Computed values

Within r2SCAN+rVV10, the reaction N-H* + HfCl4 → N-HfCl3* + HCl at a full inhibitor layer of benzoic acid (bound by PhCOOH + NH2* → C7H5O2* + NH3; 4.3 per nm²), less one molecule per cell, on a-Si3N4 with 4.3 NH2/nm² and 4.3 NH/nm² (1.16 nm² supercell) (remark: one patch of a glass that a learned potential made; the slab has a lower form) is found to have a Bader charge of the reacting N atom at the transition state of -2.14 e, a Bader charge of the reacting H atom at the transition state of 0.35 e, a Bader charge of the reacting Hf atom at the transition state of 2.51 e and a Bader charge of the reacting Cl atom at the transition state of -0.40 e. Within r2SCAN+rVV10, the reaction Mo(NtBu)2(NMe2)2 → Mo(NtBu)2(NMe2)* + NMe2* (Mo(NtBu)2(NMe2)2 = bis(tert-butylimido)bis(dimethylamido)molybdenum) at a full inhibitor layer of (dimethylamino)trimethylsilane (bound by SiMe3(NMe2) → SiC5H14N* + ½ H2; 2.0 per nm²) on clean molybdenum (110) surface (1.54 nm² supercell) (remark: the inhibitors move aside, over an unknown barrier) is found to have a Bader charge of the reacting N atom at the transition state of -1.16 e.